First-principles data

Compound	Case	Method	Remark	Result
hydroxylated monoclinic HfO2(-111), with 2.3 terminal OH and 2.3 bridging OH per nm²	one impact of a neutral 50 eV Ar atom, incident along the normal, aimed at a point 0.1 Å from the highest Hf atom, on a line that passes 1.78 Å from O 0.7 Å below the top and 0.10 Å from Hf 1.7 Å below the top, slab at 0 K, depths below the host's highest atom, negative above it	r2SCAN molecular dynamics	the pseudopotentials make the closest collision's repulsion too high; the total energy wasn't well conserved; one trajectory, not a mean	kinetic energy of the projectile (at 0.8 fs) 50.03 eV; kinetic energy of the projectile (at 5 fs) 50.04 eV; kinetic energy of the projectile (at 9.2 fs) 49.90 eV; kinetic energy of the projectile (at 13.4 fs) 48.77 eV; kinetic energy of the projectile (at 17.6 fs) 40.72 eV; kinetic energy of the projectile (at 23.1 fs) 0.68 eV
reconstructed F-terminated a-SiO$_{2}$ surface	one impact of a neutral 50 eV Ar atom, 0° incidence (along the normal), aimed 0.1 Å from the top Si atom, passing an F 0.8 Å above the top at 0.89 Å and an Si 0.4 Å below the top at 0.10 Å, slab temperature 0 K, depths from the uppermost host atom, positive into the slab	r2SCAN molecular dynamics	one trajectory, not a mean; a learned potential made the glass	kinetic energy of the projectile (at 25.6 fs) 9.37 eV; kinetic energy of the projectile (at 38.6 fs) 4.65 eV; kinetic energy of the projectile (at 51.2 fs) 5.61 eV; kinetic energy of the projectile (at 62.7 fs) 5.72 eV; kinetic energy of the projectile (at 74.7 fs) 5.71 eV
rearranged form of amorphous Si3N4 with NH2 and NH	one impact of a neutral 25 eV Ne atom, incident along the normal, on a line that passes 1.12 Å from N 4.2 Å below the top and 0.41 Å from Si 5.2 Å below the top, slab at 0 K, depths below the host's highest atom, negative above it	r2SCAN molecular dynamics	one trajectory, not a mean; a learned potential made the glass	kinetic energy of the projectile (at 0.8 fs) 24.99 eV; kinetic energy of the projectile (at 5 fs) 24.96 eV; kinetic energy of the projectile (at 9.3 fs) 24.91 eV; kinetic energy of the projectile (at 13.5 fs) 24.81 eV; kinetic energy of the projectile (at 17.7 fs) 24.65 eV; kinetic energy of the projectile (at 21.9 fs) 23.88 eV
bare MgO(100)	one impact of a neutral 50 eV Ar atom, incident along the normal, on a line that passes 0.62 Å from O at the top and 1.48 Å from Mg at the top, slab at 0 K, depths below the host's highest atom, negative above it	r2SCAN molecular dynamics	one trajectory, not a mean	kinetic energy of the projectile (at 24.6 fs) 14.36 eV; kinetic energy of the projectile (at 33.9 fs) 7.74 eV; kinetic energy of the projectile (at 88.4 fs) 1.96 eV; kinetic energy of the projectile (at 148.2 fs) 2.13 eV; kinetic energy of the projectile (at 192.1 fs) 1.55 eV; kinetic energy of the projectile (at 264.1 fs) 1.49 eV
monolayer of WSe2	one impact of a neutral 15 eV Ar atom, incident along the normal, aimed at a point 0.1 Å from the highest W atom, on a line that passes 1.84 Å from Se at the top and 1.87 Å from Se at the top, slab at 0 K, depths below the host's highest atom, negative above it	r2SCAN molecular dynamics	one trajectory, not a mean	kinetic energy of the projectile (at 1.3 fs) 15.02 eV; kinetic energy of the projectile (at 8.9 fs) 14.91 eV; kinetic energy of the projectile (at 16.7 fs) 14.07 eV; kinetic energy of the projectile (at 24.9 fs) 10.55 eV; kinetic energy of the projectile (at 35.9 fs) 2.51 eV; kinetic energy of the projectile (at 38.7 fs) 1.20 eV
bare Mo(110)	one impact of a neutral 35 eV Ar atom, incident along the normal, aimed at a point 0.1 Å from the highest Mo atom, on a line that passes 0.10 Å from Mo at the top and 1.47 Å from Mo 2.1 Å below the top, slab at 0 K, depths below the host's highest atom, negative above it	r2SCAN molecular dynamics	one trajectory, not a mean	kinetic energy of the projectile (at 34.5 fs) 7.23 eV; kinetic energy of the projectile (at 44.6 fs) 8.35 eV; kinetic energy of the projectile (at 54.7 fs) 8.59 eV; kinetic energy of the projectile (at 64.8 fs) 8.63 eV
bare a-Al$_{2}$O$_{3}$ surface	one impact of a neutral 35 eV Ar atom, 0° off-normal, 0 K slab, initial line of flight 0.79 Å from O (z = 0.6 Å) and 0.88 Å from Al (z = 1.2 Å), depth z positive into the slab from the outermost host atom	r2SCAN molecular dynamics	one trajectory, not a mean; a learned potential made the glass	kinetic energy of the projectile (at 42.8 fs) 1.51 eV; kinetic energy of the projectile (at 66.4 fs) 1.64 eV; kinetic energy of the projectile (at 109.7 fs) 1.94 eV; kinetic energy of the projectile (at 130.4 fs) 1.99 eV; kinetic energy of the projectile (at 149.7 fs) 2.01 eV; kinetic energy of the projectile (at 191 fs) 2.00 eV
Si(100)-2×1 fully covered by Cl-Si-Si-Cl dimers	one impact of a neutral 75 eV Ar atom, perpendicular incidence, impact site 0.1 Å from the centre of the largest hollow among the top atoms, path missing Si (1.2 Å below the top) by 1.90 Å and Si (2.5 Å below the top) by 0.15 Å, slab temperature 0 K, depth origin at the host's highest atom, increasing downward	r2SCAN molecular dynamics	one trajectory, not a mean	kinetic energy of the projectile (at 21.3 fs) 73.74 eV; kinetic energy of the projectile (at 24.7 fs) 71.63 eV; kinetic energy of the projectile (at 33.9 fs) 18.90 eV; kinetic energy of the projectile (at 44.3 fs) 1.71 eV; kinetic energy of the projectile (at 187.4 fs) 0.02 eV; kinetic energy of the projectile (at 355.4 fs) 0.04 eV